Calculated properties

| Crystal | Space group | Functional | First-order pressure coefficient of the electronic gap [meV/GPa] | Computed band gap volume deformation potential [eV] | Computed volume deformation potential of the minimum direct band gap [eV] | Bulk modulus B [GPa] |
|---|---|---|---|---|---|---|
| ZnGeN2 | P21/c | r2SCAN | 31.9 | -5.33 | -5.33 | 167 |